Computed values

* RuBr3 (space group P63/mcm): rVV10 D(E) averaged from about 0.4 eV below to about 0.4 eV above EF 0.766 states/eV per atom
* YCu6Ge2 (space group P4/mmm): DFT-HSE06 D(E) averaged from about 0.4 eV below to about 0.4 eV above EF 0.258 states/eV per atom
* Pd2Ge (space group P31m): rev-vdW-DF2 D(E) averaged from about 0.4 eV below to about 0.4 eV above EF 0.239 states/eV per atom
* BaIr2RhGa4 (space group R-3m): DFT-PBEsol D(E) averaged from about 0.4 eV below to about 0.4 eV above EF 0.436 states/eV per atom
* MgZr5In6 (space group P-1), Sc substituting for Zr (next to 8 In, 1 Mg and 3 Zr), 1 in 10: DFT-r2SCAN D(E) averaged from about 0.4 eV below to about 0.4 eV above EF 0.550 states/eV per atom
* Nb4VC2N3 (space group P3m1): AM05 D(E) averaged from about 0.4 eV below to about 0.4 eV above EF 0.508 states/eV per atom
* ZrUS2Se2 (space group Pmn21): DFT-PBEsol D(E) averaged from about 0.4 eV below to about 0.4 eV above EF 1.073 states/eV per atom, electron spin polarization in an energy window around EF 88.80 %, largest on-site spin moment 1.721 Bohr magnetons, mixing enthalpy with respect to Pnma USSe and Pnma ZrSSe 37.73 meV atom⁻¹
* Hf3AlN (space group Cmcm), selenium at the nitrogen position, site fraction 1/6: DFT-HSE06 D(E) averaged from about 0.4 eV below to about 0.4 eV above EF 0.355 states/eV per atom
* Ca2Au8Sn (space group P-1), neutral vacant calcium site, supercell size: 33 atoms: DFT-PBEsol D(E) averaged from about 0.4 eV below to about 0.4 eV above EF 0.338 states/eV per atom
* HfZrIr4 (space group F-43m): r2SCAN+D3(BJ) D(E) averaged from about 0.4 eV below to about 0.4 eV above EF 0.898 states/eV per atom
* Zr4GaC2P (space group P-6m2), hafnium at the zirconium position (site 2 of 2), with 6.25% hafnium: DFT (LDA) D(E) averaged from about 0.4 eV below to about 0.4 eV above EF 0.429 states/eV per atom
* TiSb2P2 (space group Amm2): rMS-RPBEl D(E) averaged from about 0.4 eV below to about 0.4 eV above EF 0.465 states/eV per atom